Simulation summary

rock-salt caesium chloride (001), slab thickness = 3.5 Å | DFT-LDA | ionization energy: 5.58 eV; vs measured: CsCl (Pm-3m): ionisation energy 7.71 eV (photoelectric threshold)
monoclinic HfSnO4 (001) (space group P2/c), slab thickness = 10.6 Å | PBE+rVV10L (remark: doubtful: it includes the strain energy of another functional's geometry) | γ_surf: 1.37 J m-2
rhombohedral CdInAlO4 (11-20) (space group R3m), slab thickness = 5.0 Å | DFT (PBEsol) | E_vac − E_CBM: 4.70 eV
zinc-blende NbN (space group F-43m), (110) surface, 6.7 Å film | r2SCAN meta-GGA | mean density of states in a window of roughly ±0.2 eV centred on EF: 0.176 states/eV per atom
trigonal ordered WS1.75Se0.25 (space group P3m1), point defect As_Se, 1 of 4 replaced | PET-OMAD-S+D3(BJ) (machine-learned potential) | ΔE_sub: 1.03 eV
ε-Ag3Sn (100) (space group Pmmn), slab thickness = 9.6 Å | DFT (PBE) (remark: doubtful: it includes the strain energy of another functional's geometry) | γ_surf: 0.49 J m-2
orthorhombic In2GaAl2Sb5 (100) (space group Imm2), slab thickness = 9.1 Å | DFT (PBE) | ionization energy: 4.70 eV
Bi2InSbS2Te4, 2D slab | DFT (PBEsol) (remark: doubtful) | ionization energy: 5.17 eV
trigonal Si3Sn2C (space group P321) | GLLB-SC | harmonic average of the effective mass of holes over crystal directions: 0.408 m0
orthorhombic ordered W0.6Mo0.4 (010) (space group Fmmm), slab thickness = 8.9 Å | RPBE | workfunction: 4.34 eV
trigonal WSSe (space group P-3m1), 2D slab, 2-layer slab | HSE06 hybrid DFT | ionization energy: 6.03 eV
Cd4S3Se (space group P3m1) | HSE06@PBE | theoretical band-gap energy: 1.55 eV
orthorhombic ScHO2 (space group Cmc21), point defect N_O (3-fold site), 6.25% N substitution | DFT-LDA | total spin moment ms of the cell: 1 μ_B
In4Se3 (space group Pnnm), (110) surface, 9.3 Å film | DFT (PBE) | E_vac − E_CBM: 4.26 eV
trigonal In2AlP3 (11-20) (space group P3m1), slab thickness = 8.1 Å | DFT (PBEsol) | ionization energy: 5.45 eV
SnSb2Te4, point defect Ti_Sb in a sheet, 1 of 8 replaced | r2SCAN meta-GGA (remark: doubtful: the run may have ended in a false, metastable or unconverged electronic or spin state) | highest spin moment of any atom: 0.947 μ_B
Zr3GeO8 (space group P2/m) | DFT (PBEsol) | electron effective mass m*: 0.57 m0
BaSr4O5 (space group Immm), neutral O vacancy (site 2 of 3), 30-atom cell | DFT (PBEsol) (remark: doubtful: the moment doesn't fit the electron count, so bands are partly filled on this k-mesh) | total spin moment ms of the cell: 0.667 μ_B | highest spin moment of any atom: 0.019 μ_B
orthorhombic Na3Ag2F5 (space group Immm) | DFT (PBE) | harmonic average of the effective mass of holes over crystal directions: 1.944 m0 | Voigt–Reuss–Hill shear modulus: 17.11 GPa | Hill-averaged Young's modulus: 45.97 GPa
rhombohedral In2AlGaO6 (space group R3) | SevenNet-0 (machine-learned potential) | polycrystalline transverse sound velocity: 3.316 km/s | Debye temperature ΘD from the average sound velocity: 493.7 K
trigonal ZrSSe (space group P3m1), point defect V_S^{0}, supercell of 27 atoms | r2SCAN+D3(BJ) | average outward movement of the atoms coordinating the defect site: 0.347 angstrom | maximum atomic displacement in the host lattice: 0.348 angstrom
chalcopyrite AGS (110), slab thickness = 6.0 Å | DFT (PBEsol) | γ_surf: 0.44 J m-2
tetragonal TiNbN2 (001) (space group I41/amd), slab thickness = 8.7 Å | DFT-LDA | mean density of states in a window of roughly ±0.2 eV centred on EF: 0.504 states/eV per atom
monoclinic ordered Hg0.8Zn0.2Se (space group Cm), point defect V_Se^{0} (site 3 of 5), 30-atom supercell, referenced to the pure elements | DFT (PBEsol) | defect formation enthalpy ΔHf: 1.54 eV